Formula	System	Method	Remark	ΔZPE_rxn (separated reactants → product) [eV]
hydrogen-passivated Si0.5Ge0.5(100)-2×1 surface with a single H bonded to every dimer atom	etch step (*GeH)(*Si)2SiH + F2(g) → (*GeH)(*Si)SiHF + *SiF (F2 breaking the Si-Si back bond), scission of the 2.36 Å bond at the Si center initially coordinated by one H (1.49 Å), two Si (2.35, 2.36 Å) and one Ge (2.46 Å), 1.22 nm² cell	r²SCAN+rVV10	one random arrangement of the alloy	0.08